Calculated properties

## monoclinic TiTaAl2 (P2/m), Sn-on-Al substitution (next to 6 Al, 2 Ta and 4 Ti), 1/18 substitution
DFT-PBE results
density of states within about 0.4 eV of the Fermi level: 0.871 states/eV per atom

## cubic Sn5C3 (P-43m), Si-on-C substitution, Si doping level: 8.33%
DFT-PBEsol results
density of states within about 0.4 eV of the Fermi level: 0.255 states/eV per atom

## Cs6O2ICl (P-6m2), (11-20) surface, 12.2 Å film
DFT-PBE results
surface energy: 0.1 J/m²

## orthorhombic Ni3Sn (100) (Pmmn), 6.3 Å thin film
PET-OMAD-S (machine-learned potential) results
surface energy: 1.6 J/m²

## Hg3SeTe2 (P3m1), (11-20) surface, 4.5 Å film
DFT-PBEsol results
computed band gap: 1.2 eV

## rhombohedral InGa2AlS6 (R3)
HSE06@PBE results
computed widest gap near the Fermi level: 2.168 eV
computed gap between filled and empty levels: 2.168 eV

## GaAlP2 (P3m1), (11-20) surface, 7.7 Å film
DFT-r2SCAN results
surface energy: 0.9 J/m²

## orthorhombic strontium titanium oxide (SrTiO3) (Amm2)
DFT-PBE results
computed widest gap near the Fermi level: 2.011 eV
computed gap between filled and empty levels: 2.011 eV
expt.: SrTiO3 (Pm-3m): band gap = 3.2 eV (bulk)

## NbW2 (I4/mmm), neutral Nb vacancy, 27-atom cell
DFT-PBE results
density of states within about 0.4 eV of the Fermi level: 0.653 states/eV per atom

## Ta6NbRu5Cu2 (Pm), Mn substituting for Ru (site 3 of 5), 1 in 10
DFT-PBEsol results
lattice constant a: 6.774 Å
lattice constant b: 3.040 Å
lattice constant c: 10.62 Å
mean distance from the doped site to its 13 nearest neighbours: 2.801 Å
change in volume per atom: -0.637 %

## TaNiAl2 (I-4m2), (100) surface, 7.6 Å film
DFT (LDA) results
computed band gap: 0.0 eV

## trigonal ordered Si0.5Ge0.5 (11-20) (P3m1), 5.9 Å film with H-terminated surfaces
DFT (LDA) results
ionization potential: 4.8 eV

## Sc4AlN5 (C2/m), (100) surface, 4.5 Å film
HSEsol results
computed band gap: 0.0 eV

## tetragonal scandium tantalate (ScTaO4) (I-4m2)
DFT-r2SCAN results
remark: doubtful
hole mass (harmonic mean over directions): 1.847 m_e

## hexagonal SrLa (11-20) (P-6m2), 9.6 Å thin film
optB88-vdW results
work function: 1.5 eV

## monoclinic Sn3S2Se4 (Cm)
r2SCAN+rVV10 results
remark: doubtful: it includes the strain energy of another functional's geometry
formation energy: -0.5 eV per atom

## cubic iron (Fe) (Fm-3m), (111) surface, 11.8 Å thin film
EAM (force field) results
surface energy: 1.2 J/m²
expt.: Fe (phase not stated): mean surface energy = 1.95 J/m² (solid-vapor surface)

## In2PAs (P3m1), (11-20) surface, 8.4 Å film
BLYP results
remark: doubtful: it includes the strain energy of another functional's geometry
surface energy: 0.3 J/m²

## famatinite-type Cu3AsSe4, Zn-on-Cu substitution (site 1 of 2), 1/12 substitution
PW91 results
density of states within about 0.4 eV of the Fermi level: 0.386 states/eV per atom

## NbSnPtS6, sheet
DFT-PBEsol results
lattice constant a: 3.488 Å
lattice constant b: 17.99 Å
mean distance to the nearest neighbour: 2.418 Å
height between the outermost atoms: 3.086 Å
mean distance from S to its 3 nearest neighbours: 2.481 Å

## ZrAs2 (Pnma), (010) surface, 5.5 Å film
DFT-PBEsol results
remark: doubtful: it includes the strain energy of another functional's geometry
surface energy: 1.5 J/m²

## monoclinic Si5C3Ge2 (100) (C2), 7.6 Å thin film
DFT-PBE results
electron affinity: 4.3 eV

## ordered WTe0.25S1.75, two-dimensional structure
DFT-PBE results
remark: doubtful
electron affinity: 5.4 eV

## HfTaCr4N6 (P3m1), Ru substituting for Cr (site 2 of 4), 25% Ru
DFT-PBE results
remark: not the ground state
lattice constant a: 2.959 Å
lattice constant c: 15.92 Å
mean distance from the doped site to its 8 nearest neighbours: 2.289 Å
change in volume per atom: 3.185 %

## Sc2InN3 (Immm), (010) surface, 4.5 Å film
DFT-PBEsol results
mean distance to the nearest neighbour: 2.186 Å
distance between the film's outermost nuclei: 2.473 Å
shortest distance between two atoms: 2.142 Å

## GaGe2SbTe5 (P3m1), Sn substituting for Sb, 1 in 4
rVV10 results
density of states within about 0.4 eV of the Fermi level: 0.391 states/eV per atom

## gallium antimonide (GaSb)
r2SCAN+rVV10 results
volume: 29 Å³ per atom

## tetragonal TaSTe (I-4m2)
vdW-DF2 results
density of states within about 0.4 eV of the Fermi level: 0.592 states/eV per atom

## Fe3Co2Ni (Cmmm), (100) surface, 3.8 Å film
MEAM (force field) results
surface energy: 2.1 J/m²

## TaNbAsP (Pmm2)
MACE-MPA-0 (machine-learned potential) results
shear modulus (Hill average): 113.9 GPa
Young's modulus (Hill average): 287.1 GPa
Poisson's ratio (Hill average): 0.260

## monoclinic GaAl3B2N6 (Cm), neutral Ga on the B site (site 1 of 2), 36-site supercell, all Δμ = 0 relative to the elemental phases
DFT-PBEsol results
formation energy: 0.8 eV

## Pt3Pd2 (C2/m)
DFT-PBEsol results
lattice constant a: 9.161 Å
lattice constant b: 2.753 Å
lattice constant c: 6.731 Å
density: 17.92 g/cm³
mean distance to the nearest neighbour: 2.732 Å
β of the conventional cell: 119.4 °